Computed values

* Ba3Zn6Al3SiGe2 (No. 5): DFT-PBEsol average nearest-neighbor distance at the 16-coordinate Ba site 3.429 Å